First-principles data

formula	symmetry	system	functional	result
orthorhombic NbIr2Co	Cmcm	-	GGA-PBEsol	unit-cell edge length a 5.422 Å; cell parameter along the b axis 9.327 Å; c-axis lattice parameter 4.333 Å; density 16.25 g/cm^3; mean distance to the closest neighbouring atom 2.633 Å
tetragonal ScFeGe	I4/mmm	spin-paired calculation	GGA-PBEsol	unit-cell edge length a 3.887 Å; c-axis lattice parameter 12.48 Å; density 6.109 g/cm^3; mean distance to the closest neighbouring atom 2.511 Å
trigonal NbW3S7Se	P3m1	-	r2SCAN+D3(BJ)	unit-cell edge length a 3.224 Å; c-axis lattice parameter 24.72 Å; density 7.074 g/cm^3; mean distance to the closest neighbouring atom 2.431 Å
triclinic Li4In2Al2Se3S5	P1	+1% (100) biaxial strain	GGA-PBEsol	unit-cell edge length a 6.714 Å; cell parameter along the b axis 6.832 Å; c-axis lattice parameter 8.179 Å; density 3.276 g/cm^3; mean distance to the closest neighbouring atom 2.361 Å; smallest first-neighbour distance of aluminum 2.260 Å
rhombohedral SrBi2TiO6	R3	-	HSE	unit-cell edge length a 5.892 Å; c-axis lattice parameter 15.00 Å; density 7.176 g/cm^3; mean distance to the closest neighbouring atom 2.091 Å; smallest first-neighbour distance of bismuth 2.173 Å; maximum first-shell Bi–neighbour separation r_max 2.379 Å
MnNi5	P-62m	-	GGA-PBEsol	unit-cell edge length a 4.282 Å; c-axis lattice parameter 4.025 Å; density 9.054 g/cm^3; mean distance to the closest neighbouring atom 2.454 Å
orthorhombic Zr3Ti3C2N4	Pmm2	-	r²SCAN	unit-cell edge length a 3.153 Å; cell parameter along the b axis 4.478 Å; c-axis lattice parameter 9.474 Å; density 6.174 g/cm^3; mean distance to the closest neighbouring atom 2.186 Å; smallest first-neighbour distance of nitrogen 2.143 Å
trigonal BaIrRhO6	P312	at 2 gigapascals	r²SCAN	unit-cell edge length a 5.274 Å; c-axis lattice parameter 5.458 Å; density 6.674 g/cm^3; mean distance to the closest neighbouring atom 2.020 Å; smallest first-neighbour distance of oxygen 1.938 Å; maximum first-shell O–neighbour separation r_max 1.957 Å